Q: What does r2SCAN+rVV10 give for MnRhTe4 [P2/m, #10]?
A: The electron occupation of the 5p subshell per tellurium atom is 4.2 and the centre of gravity of the occupied Te 5p states with respect to the Fermi energy is -3.14 eV.

Task: estimate the r2SCAN result for ordered SrMg0.5Zn1.5Si2 [P-4m2, #115].
Answer: electron occupation of the 3d subshell per zinc atom 9.9, centre of gravity of the occupied Zn 3d states with respect to the Fermi energy -7.75 eV, electron occupation of the 3p subshell per silicon atom 3.8 and centre of gravity of the occupied Si 3p states with respect to the Fermi energy -2.71 eV

Q: What does r2SCAN+rVV10 give for C8H7FO2 [P21/c, #14]?
A: The electron occupation of the 2p subshell per carbon atom is 2.7, the VBM-referenced center of mass of the occupied C 2p partial DOS is -5.28 eV, the electron occupation of the 1s subshell per hydrogen atom is 0.6, the VBM-referenced center of mass of the occupied H 1s partial DOS is -5.90 eV, the electron occupation of the 2p subshell per oxygen atom is 4.6 and the VBM-referenced center of mass of the occupied O 2p partial DOS is -4.47 eV.

Q: What does r2SCAN give for potassium hexacyanoplatinate(IV) (K2Pt(CN)6) [P-31m, #162]?
A: The electron occupation of the 2p subshell per nitrogen atom is 3.6 and the VBM-referenced center of mass of the occupied N 2p partial DOS is -0.95 eV.

Q: What does r2SCAN give for Y2Ni3AuSi4 [P-4m2, #115]?
A: The electron occupation of the 3p subshell per silicon atom is 3.0 and the centre of gravity of the occupied Si 3p states with respect to the Fermi energy is -3.77 eV.

Task: estimate the r2SCAN result for CaNiSi [P21/c, #14].
Answer: electron occupation of the 3d subshell per nickel atom 9.0, centre of gravity of the occupied Ni 3d states with respect to the Fermi energy -2.21 eV, electron occupation of the 3p subshell per silicon atom 3.5 and centre of gravity of the occupied Si 3p states with respect to the Fermi energy -2.84 eV

Task: estimate the r2SCAN+rVV10 result for Ba3GdInS6 [R-3c, #167].
Answer: electron occupation of the 5p subshell per barium atom 6.0, VBM-referenced center of mass of the occupied Ba 5p partial DOS -11.77 eV, electron occupation of the 5d subshell per gadolinium atom 1.8, electron occupation of the 4f subshell per gadolinium atom 7.1, VBM-referenced center of mass of the occupied Gd 4f partial DOS -3.90 eV and electron occupation of the 5s subshell per indium atom 0.9

Q: What does r2SCAN give for La6NiRhIr2 [R3]?
A: The electron occupation of the 5d subshell per lanthanum atom is 2.1, the centre of gravity of the occupied La 5d states with respect to the Fermi energy is -2.18 eV, the electron occupation of the 4f subshell per lanthanum atom is 0.2, the centre of gravity of the occupied La 4f states with respect to the Fermi energy is -2.12 eV, the electron occupation of the 3d subshell per nickel atom is 8.9 and the centre of gravity of the occupied Ni 3d states with respect to the Fermi energy is -1.98 eV.